First-principles data

Calculations on rhombohedral LaAuAl₄Ge₂ [R3̄m] (element: Au) with r2SCAN, harmonic yield an RMS displacement of Au along one axis at 298 K (r2SCAN) of 0.072 angstrom.